Simulation summary

Within r2SCAN+rVV10, tetragonal AuCsH2 in I4/mcm is found to have a ρ of 6.44 g/cc, a ΔE vs. competing phases of -46 meV/atom and a crystal binding energy relative to isolated atoms of 2.63 eV atom⁻¹.

Within HSE06+D3, monoclinic ordered Sn0.5Ge0.5I2 in P2_1 is found to have a theoretical direct gap Eg^dir of 1.67 eV, a theoretical band gap with SOC of 1.51 eV, a ρ of 5.18 g/cc and a ΔE vs. competing phases of 45 meV/atom.

SrPbS2 in R-3m was studied in r²SCAN, where its electron effective mass equals 0.33 m_e.

orthorhombic IScTe in Pmmn (orbitals: I Sc Te) was studied in r2SCAN+D4, where its Te p-orbital character of the VBM in the freestanding monolayer equals 68 %, its monolayer CBM I(s) fraction equals 0.0 %, its relative I-p weight at the conduction band edge of the isolated layer equals 3 %, its monolayer CBM Sc(s) fraction equals 0.0 %, its Sc d-projected weight of the lowest unoccupied states in a free-standing layer equals 86 % and its monolayer CBM Te(s) fraction equals 0.0 %.

Within r2SCAN+rVV10, monoclinic AgCdSe2Tl in P2/m is found to have a ρ of 7.33 g/cc, a ΔE vs. competing phases of 32 meV/atom and a crystal binding energy relative to isolated atoms of 2.89 eV atom⁻¹.

trigonal As2Hg2LiNa in P-3m1 was studied in HSE, where its theoretical VBM–CBM gap equals 0.00 eV.

Within r2SCAN+rVV10, monoclinic NaO3PbRb in C2/c is found to have a formation energy per atom of -1.44 eV atom⁻¹.

rhombohedral C5ErNb4 in R-3m was studied in r²SCAN, where its formation energy per atom equals -0.64 eV atom⁻¹.